Al(CH₃)₂ClI* dissociation to Al(CH₃)₂Cl* + I* over Cl-precovered (8.2 nm⁻²), Al-terminated θ-CuAl₂(001) (surface cell area 1.46 nm²) was studied in harmonic transition-state theory on RPBE//rev-vdW-DF2 (remark: the surface itself rearranges; the layer rearranges into a higher form than its reference, and a lower one may exist; only an estimate, as no saddle converged), where its log10 k_fwd (s⁻¹) at 200 °C equals 13.0, its log10 k_fwd (s⁻¹) at 300 °C equals 13.1, its log10 k_fwd (s⁻¹) at 400 °C equals 13.1 and its 300 °C reverse rate constant per site at unit coverages, log10(k/s⁻¹) equals 8.8.
Within DFT (LDA), polar orthorhombic (Pca21) HfO₂ with Ti on 9.38% of the cation sites (stress-free, one SQS (Hf₂₉Ti₃O₆₄), homogeneous switching, polar layers become spacers and spacers become polar) (remark: the same calculation in r2SCAN+rVV10 missed its lab check; real films switch at far lower fields) is found to have an intrinsic Ec from the steepest slope of the path (forward) of 16.4 MV/cm and an intrinsic coercive field for backward switching, from the steepest slope of the energy path of 16.5 MV/cm.
the 2nd intermediate of Ga-P scission in GaP wet etching (etchant HCl, water solvent, cluster model GaCl₂(H₂O)-PH₂) (3 further explicit waters, etchant at 1 mol/L, its parts already together, a path on which the metal first binds the new group; at this point: with the bond whole and a new group other than water on the metal) was studied in B3LYP-D4/C-PCM, where its Ga–P(leaving group) distance equals 2.592 Å.
the gas-phase reaction Cu(hfac)(SMe2) → Cu(hfac) + Me2S (hfac: hexafluoroacetylacetonato) was studied in a collision-limit estimate on CCSD(T)//PBE0-D3(BJ) (remark: not checked against measurements), where its log10 of an upper bound on the high-pressure rate constant in s⁻¹ at 200 °C equals 1.9, its log10 of an upper bound on the high-pressure rate constant in s⁻¹ at 300 °C equals 4.8 and its log10 of an upper bound on the high-pressure rate constant in s⁻¹ at 400 °C equals 6.7.
Within ωB97X-D3(BJ), gaseous Ir(EtCp)(CO)2 (name: dicarbonyl(ethylcyclopentadienyl)iridium) is found to have a net Hirshfeld charge on the Ir atom of 0.05 e, an EtCp ligand charge (Hirshfeld) of 0.06 e and a Hirshfeld charge on each CO ligand of -0.05 e.
the gas-phase dissociative ionization e⁻ + RhCp(PF3) → Rh(PF3) + Cp⁺ + 2 e⁻ was studied in PBE0-D3(BJ)//ωB97X-D3(BJ) (remark: not checked against measurements; a ground state's spin is unsure), where its thermodynamic threshold energy at 0 K equals 11.08 eV.
Within r2SCAN+rVV10, hexafluorobutadiene adsorbed on α-cristobalite SiO2(101) with 4.9 single silanols per nm² (molecular adsorbate, areal density 0.61 nm⁻²) is found to have a min. d(H···F), H-bond with surface O-H as the donor of 2.12 Å and a largest Δr(C–F) upon adsorption of 0.015 Å.
Within HSE06 on r2SCAN geometries, an In atom (neighbours O at 2.07, 2.18, 2.18, 2.20 and 2.57 Å; H at 1.92 Å; nearest metal In at 3.20 Å; 1.92 Å from the defect) at an O vacancy holding two H (charge +1; as two H on metals; the missing O was bonded to 2 In and 2 Zn; nearest metals Zn at 2.1 Å, In at 2.3 Å, In at 2.5 Å, In at 3.0 Å and Zn at 3.3 Å) in amorphous In-Zn-O with In:Zn = 2:1 (remark: a learned potential made the glass; the structure isn't a minimum in HSE06; this form is never the stable one in HSE06) is found to have a local s spin magnetization inside the PAW sphere of -0.005 electrons, a p-orbital spin population in the atom's PAW sphere of 0.003 electrons and a d-projected spin population within the atomic PAW sphere of 0.010 electrons.
the gas-phase dissociation CoOI2 → CoOI + I was studied in ωB97M-V//ωB97X-D3(BJ) (remark: not checked against measurements; a ground state's spin is unsure), where its bond dissociation energy at 0 K equals 0.60 eV.
Within r2SCAN + Landauer transport, the B20 CoSi(001) / about 10 Å of melt-quenched TiN / B20 CoSi(001) junction (energetically most favorable of 3 small supercell samples, bottom-to-top layer order, in-plane alignment with close-packed rows parallel) (remark: this method missed its lab check on sharp joins of pure metals; a learned potential made the glass; the film is partly ordered; sensitive to the cell, as the crystal has few channels) is found to have a spin-resolved specific resistance (spin up) of 148 fΩ m² and a spin-down channel area-specific resistance of 255 fΩ m².
gaseous In(C5Me5)⁺ (doublet, cation of: (pentamethylcyclopentadienyl)indium) was studied in ωB97X-D3(BJ), where its net Hirshfeld charge on the In atom equals 0.54 e, its Hirshfeld charge on the pentamethylcyclopentadienyl ligand equals 0.46 e, its In Hirshfeld spin population equals 0.06 and its Hirshfeld spin population on the pentamethylcyclopentadienyl ligand equals 0.94.
An Al atom (bonded to 4 O at 1.74 to 1.82 Å; 4.8 Å from the defect's centre; 0.3 Å into the amorphous In3GaZn2O8 from the interface) at an O vacancy with added NH (charge +3; spin moment 1 μB; 1.0 Å into the amorphous In3GaZn2O8 from the interface) in a stack of amorphous Al₂O₃/amorphous In₃GaZn₂O₈ heterostructure was studied in r2SCAN ΔSCF on HSE06 geometries (remark: atoms' shifts narrowly missed their lab check; one small model of the interface; the mean of any spin-split line; includes a wider rearrangement of the stack; atoms move off their sites; the frozen core made Al's shifts 12% off in test molecules), where its defect-induced shift in the Al 2p binding energy of the same atom equals 0.52 eV.